First-principles data

CsKY2Cd2N4 (I-42m) by MACE-MPA-0 (machine-learned potential) → bulk modulus 38 GPa
diamond-cubic Ge (Fd-3m) by WC → bulk modulus 68 GPa; vs measured: bulk modulus = 74.9 GPa (diamond, 0 K)
ordered Ca3Sn0.5Ge0.5O (P4/mmm) by DFT-PBEsol → bulk modulus 62 GPa
In3GaP4 (P-43m) by DFT-PBEsol → bulk modulus 71 GPa
ordered Sr0.5Ca0.5TiO3 (Fm-3m) by DFT-PBEsol → bulk modulus 188 GPa
Sr4Te3Se (Pm-3m) by DFT-PBE → bulk modulus 36 GPa
Na3I2Br (P-6m2) by PET-OMat-S (machine-learned potential) → bulk modulus 16 GPa
ordered Zn0.5Cd0.5Al2Se4 (C2) by PET-OMAD-S (machine-learned potential) → bulk modulus 38 GPa
YGaO3 (R32) by DFT-r2SCAN → bulk modulus 180 GPa
ordered GeSe0.5S0.5 (Pm) by rVV10 → bulk modulus 39 GPa
ordered Ga0.25Al0.75As0.75Sb0.25 (Cm) by DFT (LDA) → bulk modulus 70 GPa
AgCu2Sn (Cmcm) by MACE-MPA-0 (machine-learned potential) → bulk modulus 87 GPa